hexagonal AlNiP [P-6m2] / WC / mean density of states in a window of roughly ±0.2 eV centred on EF: 0.373 states/eV per atom / average Fermi velocity: 7.835 10⁵ m/s